DFT results

Formula  Symmetry  Case  Functional  Remark  Result
La2SiO4(CO3)  #2  conduction electrons  HSE06+SOC  -  absolute Seebeck coefficient S(T = 900 K) at doping level N = 1e+18 cm⁻³ -748 μV/K; absolute Seebeck coefficient S(T = 900 K) at doping level N = 1e+19 cm⁻³ -550 μV/K; absolute Seebeck coefficient S(T = 900 K) at doping level N = 1e+20 cm⁻³ -351 μV/K; absolute Seebeck coefficient S(T = 900 K) at doping level N = 1e+21 cm⁻³ -150 μV/K
Ti2Mn2IrPtAl2  #115  193Ir Mössbauer parameters  DFT (r2SCAN)  -  Ir quadrupole splitting -0.43 mm/s; Vzz(Ir) -2.81 ×10²¹ V/m²; EFG asymmetry parameter η at the Ir site 0.00
Na3Ca2EuBiSb2  #38  -  r2SCAN+U  -  paramagnetic Curie temperature θp -3.5 K
CuCrZrS4  #10  -  r2SCAN+SOC  -  Cr orbital moment for magnetization along the b axis -0.018 μ_B; chromium orbital moment m_orb for the [1 0 0.14] spin direction -0.016 μ_B
SrPdCuSb2  #129  -  DFT (r2SCAN)  -  A^U 0.31
GeS on PdS2  -  -  r2SCAN+rVV10  -  interface dipole (ID) -0.034 eV
SrPt3ZnB  P6/mmm  -  DFT (r2SCAN)  -  Vzz(B) -0.03 ×10²¹ V/m²
Ra2BiF8  #44  -  DFT (r2SCAN)  -  volume 16.4 A^3/atom
melt-quenched amorphous Te0.87In0.13  -  -  r2SCAN with HSE06's shift  -  theoretical Tauc-plot optical bandgap 0.749 eV
CaMn2Cl6  #12  -  r2SCAN+U+rVV10  -  magnetic moment on the manganese atom 4.50 μ_B
MnFe2Al3  Pmmm  -  DFT (r2SCAN)  -  44 component of the elastic stiffness tensor in Voigt notation 110 GPa; 55 component of the elastic stiffness tensor in Voigt notation 29.7 GPa; 66 component of the elastic stiffness tensor in Voigt notation 110 GPa
Cu6Sn5(110)/Ga2Te5(101) interface  -  -  r2SCAN+rVV10  this method failed a lab check: work of separation  work per unit area to separate the interface into two free surfaces 0.80 J m-2